Computed values

formula & case & functional & remark & result \\
\hline
near-interfacial N-centered dangling bond (back-bond atoms: 2 Si) in a nitrided-SiO₂-on-Si(001) structure & 1.9 Å into the amorphous SiO2 from interface 2, total charge -1, reaction: N-H + H in a bond of the channel → bare N + H2 & r2SCAN + harmonic transition-state theory & one path at one site in one model; the bonds that change differ from those named; only H's modes are counted; no tunnelling; not checked against measurements & forward H/D kinetic isotope effect at 125 °C 3.7; forward H/D kinetic isotope effect at 400 °C 2.4 \\
near-interface O vacancy in Si₄O₅N₂/Si(001) & 0.8 Å into the amorphous Si4O5N2 from interface 1, total charge +1, reaction: among the atoms of Si-H-Si, a step that breaks Si-H and forms N-H & r2SCAN + harmonic transition-state theory & one path at one site in one model; a more direct path may be much lower; only H's modes are counted; no tunnelling; not checked against measurements & forward H/D kinetic isotope effect at 125 °C 2.1; forward H/D kinetic isotope effect at 400 °C 1.7; ratio of reverse rate constants for H and D, kr(H)/kr(D), at 125 °C 4.3; ratio of reverse rate constants for H and D, kr(H)/kr(D), at 400 °C 2.4 \\
vacant O site near the boundary between non-crystalline SiO₂ and non-crystalline InGaZnO₄ & 0.8 Å into the amorphous InGaZnO4 from interface 1, total charge +2, reaction: among the atoms of H in the O vacancy + H on a nearby anion, a step that breaks In-O, Zn-O, Zn-O, O-H and Si-H and forms Ga-O, In-O, Zn-O, O-H and Si-H & r2SCAN + harmonic transition-state theory & one path at one site in one model; a more direct path may be much lower; more than one step, with one saddle converged; the reactants have a lower arrangement; only H's modes are counted; no tunnelling; not checked against measurements & forward H/D kinetic isotope effect at 125 °C 1.2; forward H/D kinetic isotope effect at 400 °C 1.2 \\
an O vacancy near the interface of amorphous HfO2 on amorphous InGaZn4O7 & 0.2 Å into the amorphous HfO2 from interface 1, total charge +2, reaction: H in the O vacancy + H on a nearby anion → the vacancy + H2 & r2SCAN + harmonic transition-state theory & one path at one site in one model; only H's modes are counted; no tunnelling; not checked against measurements & forward H/D kinetic isotope effect at 125 °C 3.2; forward H/D kinetic isotope effect at 400 °C 2.2; ratio of reverse rate constants for H and D, kr(H)/kr(D), at 125 °C 2.4; ratio of reverse rate constants for H and D, kr(H)/kr(D), at 400 °C 2.2 \\
a regular In-O bond near the interface of amorphous Al2O3 on amorphous In3GaZn2O8 & 3.3 Å into the amorphous In3GaZn2O8 from interface 2, total charge 0, reaction: In-O + H2O → In-OH + H-O & r2SCAN + harmonic transition-state theory & one path at one site in one model; an end point may not be fully relaxed; only H's modes are counted; no tunnelling; not checked against measurements & forward H/D kinetic isotope effect at 125 °C 4.2; forward H/D kinetic isotope effect at 400 °C 2.5; ratio of reverse rate constants for H and D, kr(H)/kr(D), at 125 °C 3.8; ratio of reverse rate constants for H and D, kr(H)/kr(D), at 400 °C 2.4 \\
a Ge dangling bond (backed by two Si and one Ge) near the interface of SiO2 on relaxed Si0.5Ge0.5(001) & 0.9 Å into the Si0.5Ge0.5 from interface 1, total charge +1, reaction: Ge-H + H on an anion → bare Ge + H2 & r2SCAN + harmonic transition-state theory & one path at one site in one model; the reactants have a lower arrangement; only H's modes are counted; no tunnelling; the same calculation in HSE06 missed its lab check & forward H/D kinetic isotope effect at 125 °C 4.2; forward H/D kinetic isotope effect at 400 °C 2.5 \\
Ga dangling bond back-bonded to three N atoms near the interface of SiO₂ on the polar faces of GaN & 0.7 Å into the GaN from interface 1, the Ga face, (0001), of GaN against SiO2, total charge 0, reaction: Ga-H → bare Ga + H on a nearby anion & r2SCAN + harmonic transition-state theory & one path at one site in one model; only H's modes are counted; no tunnelling; not checked against measurements & forward H/D kinetic isotope effect at 125 °C 2.2; forward H/D kinetic isotope effect at 400 °C 1.7 \\
dangling-bond center Ga2Al≡As• near the interface between Al₂O₃ and an As-terminated GaAs(001) substrate & 1.0 Å into the GaAs from interface 2, the lower As-terminated (001) face of GaAs against Al2O3, total charge +1, reaction: among the atoms of As-H + H in a bond of the channel, a step that breaks As-Al and As-H and forms As-H and Ga-As & r2SCAN + harmonic transition-state theory & one path at one site in one model; a more direct path may be much lower; only H's modes are counted; no tunnelling; not checked against measurements & forward H/D kinetic isotope effect at 125 °C 2.3; forward H/D kinetic isotope effect at 400 °C 1.8; ratio of reverse rate constants for H and D, kr(H)/kr(D), at 125 °C 2.7; ratio of reverse rate constants for H and D, kr(H)/kr(D), at 400 °C 1.9 \\
vacant O site near the boundary between non-crystalline HfO₂ and non-crystalline InGa₃Zn₂O₈ & 2.6 Å into the amorphous InGa3Zn2O8 from interface 2, total charge +2, reaction: H in the O vacancy + H on a nearby anion → the vacancy + H2 & r2SCAN + harmonic transition-state theory & one path at one site in one model; the reactants have a lower arrangement; only H's modes are counted; no tunnelling; not checked against measurements & forward H/D kinetic isotope effect at 125 °C 2.7; forward H/D kinetic isotope effect at 400 °C 2.0 \\
N DB with three Ga back bonds near the Al₂O₃/(0001) GaN interface & 1.1 Å into the GaN from interface 2, the N face, (000-1), of GaN against Al2O3, total charge 0, reaction: N-H + H′2 → N-H′ + HH′ & r2SCAN + harmonic transition-state theory & one path at one site in one model; only H's modes are counted; no tunnelling; not checked against measurements & forward H/D kinetic isotope effect at 125 °C 2.8; forward H/D kinetic isotope effect at 400 °C 2.4; ratio of reverse rate constants for H and D, kr(H)/kr(D), at 125 °C 2.8; ratio of reverse rate constants for H and D, kr(H)/kr(D), at 400 °C 2.4 \\
vacant O site near the boundary between non-crystalline La₂O₃ and non-crystalline SiO₂ & 0.5 Å into the amorphous La2O3 from interface 1, total charge +2, reaction: H in the O vacancy + H on a nearby anion → the vacancy + H2 & r2SCAN + harmonic transition-state theory & one path at one site in one model; more than one step, with one saddle converged; only H's modes are counted; no tunnelling; not checked against measurements & forward H/D kinetic isotope effect at 125 °C 3.0; forward H/D kinetic isotope effect at 400 °C 1.9 \\
oxygen atom at a regular site near the amorphous HfO₂/amorphous In₂O₃ interface & 4.2 Å into the amorphous In2O3 from interface 2, total charge +1, reaction: O-H → H on another O, sought towards the channel's middle & r2SCAN + harmonic transition-state theory & one path at one site in one model; an end point may not be fully relaxed; may include a change elsewhere in the stack; the reactants have a lower arrangement; only H's modes are counted; no tunnelling; not checked against measurements & forward H/D kinetic isotope effect at 125 °C 3.5; forward H/D kinetic isotope effect at 400 °C 2.3 \\
Si dangling bond bonded to two Si atoms and one O atom near the SiO₂/strained Si₀.₇₅Ge₀.₂₅(001) interface, Si₀.₇₅Ge₀.₂₅ at the in-plane lattice constant of Si & 0.7 Å into the Si0.75Ge0.25 from interface 2, total charge -1, reaction: Si-H → H in one of that atom's back bonds & r2SCAN + harmonic transition-state theory & one path at one site in one model; a carrier stays in the bands, so the reacting atoms have another charge; only H's modes are counted, with one too many at the saddle; no tunnelling; the same calculation in HSE06 missed its lab check & forward H/D kinetic isotope effect at 125 °C 1.4; forward H/D kinetic isotope effect at 400 °C 1.2 \\
a Si dangling bond (backed by three C) near the interface of SiO2 on the polar faces of 4H-SiC & 0.8 Å into the 4H-SiC from interface 1, the Si face, (0001), of 4H-SiC against SiO2, total charge 0, reaction: Si-Cl + H2O → Si-OH + HCl & r2SCAN + harmonic transition-state theory & one path at one site in one model; an end point may not be fully relaxed; only H's modes are counted, with one too many at the saddle; no tunnelling; not checked against measurements & forward H/D kinetic isotope effect at 125 °C 1.0; forward H/D kinetic isotope effect at 400 °C 1.0 \\
oxygen atom at a regular site near the amorphous HfO₂/amorphous In₃GaZn₂O₈ interface & 6.4 Å into the amorphous In3GaZn2O8 from interface 1, total charge +1, reaction: O-H → H on another O, sought towards the channel's middle & r2SCAN + harmonic transition-state theory & one path at one site in one model; may include a change elsewhere in the stack; only H's modes are counted; no tunnelling; not checked against measurements & forward H/D kinetic isotope effect at 125 °C 3.6; forward H/D kinetic isotope effect at 400 °C 2.3 \\
dangling bond on an N atom bonded to two Ga and one Al, near Si₃N₄/polar-Al₀.₂₅Ga₀.₇₅N interfaces & 0.8 Å into the Al0.25Ga0.75N from interface 2, the N face, (000-1), of Al0.25Ga0.75N against Si3N4, total charge +1, reaction: N-H + H on an anion → bare N + H2 & r2SCAN + harmonic transition-state theory & one path at one site in one model; an end point may not be fully relaxed; the path dips below its start; more than one step, with one saddle converged; a lower spin state wasn't relaxed; only H's modes are counted; no tunnelling; not checked against measurements & forward H/D kinetic isotope effect at 125 °C 12.4; forward H/D kinetic isotope effect at 400 °C 4.2 \\
V_O near the Al₂O₃/In₀.₅Ga₀.₅As(001) interface (As-terminated In₀.₅Ga₀.₅As) & 5.2 Å into the amorphous Al2O3 from interface 1, the upper As-terminated (001) face of In0.5Ga0.5As against Al2O3, total charge +1, reaction: H in the O vacancy → the vacancy + H on a nearby anion & r2SCAN + harmonic transition-state theory & one path at one site in one model; only H's modes are counted; no tunnelling; not checked against measurements & forward H/D kinetic isotope effect at 125 °C 1.9; forward H/D kinetic isotope effect at 400 °C 1.6 \\
Si dangling bond back-bonded to three N atoms near the interface of Si₃N₄ on the polar faces of GaN & 5.1 Å into the amorphous Si3N4 from interface 2, the N face, (000-1), of GaN against Si3N4, total charge 0, reaction: Si• + H2 → Si-H + H & r2SCAN + harmonic transition-state theory & one path at one site in one model; only H's modes are counted; no tunnelling; not checked against measurements & forward H/D kinetic isotope effect at 125 °C 4.5; forward H/D kinetic isotope effect at 400 °C 2.8; ratio of reverse rate constants for H and D, kr(H)/kr(D), at 125 °C 1.9; ratio of reverse rate constants for H and D, kr(H)/kr(D), at 400 °C 1.6 \\
a Ge dangling bond (backed by two Ge and one Si) near the interface of SiO2 on relaxed Si0.25Ge0.75(001) & 0.5 Å into the Si0.25Ge0.75 from interface 2, total charge 0, reaction: Ge• + H2O → Ge-OH + H & r2SCAN + harmonic transition-state theory & one path at one site in one model; the released atom ends up bonded, not free; only H's modes are counted; no tunnelling; not checked against measurements & forward H/D kinetic isotope effect at 125 °C 6.1; forward H/D kinetic isotope effect at 400 °C 3.0; ratio of reverse rate constants for H and D, kr(H)/kr(D), at 125 °C 2.6; ratio of reverse rate constants for H and D, kr(H)/kr(D), at 400 °C 1.9 \\
a regular O atom near the interface of amorphous Al2O3 on amorphous InGa3Zn2O8 & 1.2 Å into the amorphous Al2O3 from interface 2, total charge +1, reaction: O-H → H on another O, sought towards the channel's middle & r2SCAN + harmonic transition-state theory & one path at one site in one model; only H's modes are counted; no tunnelling; not checked against measurements & forward H/D kinetic isotope effect at 125 °C 3.4; forward H/D kinetic isotope effect at 400 °C 2.3 \\
carbon dangling bond back-bonded to three silicon atoms near the interface of Al₂O₃ with the (0001) face of 4H-SiC & 1.0 Å into the 4H-SiC from interface 2, the C face, (000-1), of 4H-SiC against Al2O3, total charge +1, reaction: among the atoms of C-H + H in a bond of the channel, a step that breaks C-Si, C-H and Si-H and forms C-H, C-Si and O-Al & r2SCAN + harmonic transition-state theory & one path at one site in one model; a more direct path may be much lower; only H's modes are counted; no tunnelling; the same calculation in HSE06 missed its lab check & forward H/D kinetic isotope effect at 125 °C 2.9; forward H/D kinetic isotope effect at 400 °C 2.0; ratio of reverse rate constants for H and D, kr(H)/kr(D), at 125 °C 2.8; ratio of reverse rate constants for H and D, kr(H)/kr(D), at 400 °C 2.0 \\
an O vacancy near the interface of amorphous HfO2 on amorphous SiO2 (model 2) & 1.0 Å into the amorphous HfO2 from interface 1, total charge +1, reaction: H in the O vacancy → the vacancy + H on a nearby anion & r2SCAN + harmonic transition-state theory & one path at one site in one model; only H's modes are counted; no tunnelling; not checked against measurements & forward H/D kinetic isotope effect at 125 °C 1.6; forward H/D kinetic isotope effect at 400 °C 1.5 \\
vacant O site near the boundary between non-crystalline Al₂O₃ and non-crystalline InGaZnO₄ & 0.4 Å into the amorphous Al2O3 from interface 2, total charge +2, reaction: H in the O vacancy + H on a nearby anion → the vacancy + H2 & r2SCAN + harmonic transition-state theory & one path at one site in one model; only H's modes are counted, with one too many at the saddle; no tunnelling; not checked against measurements & forward H/D kinetic isotope effect at 125 °C 2.2; forward H/D kinetic isotope effect at 400 °C 1.5 \\
trivalent Ge center back-bonded to two Ge atoms and one O atom near the Ge(001)/HfO₂ interface & 0.4 Å into the Ge from interface 2, the lower (001) face of Ge against HfO2, total charge +1, reaction: Ge-H + H on an anion → bare Ge + H2 & r2SCAN + harmonic transition-state theory & one path at one site in one model; only H's modes are counted; no tunnelling; not checked against measurements & forward H/D kinetic isotope effect at 125 °C 2.0; forward H/D kinetic isotope effect at 400 °C 1.6 \\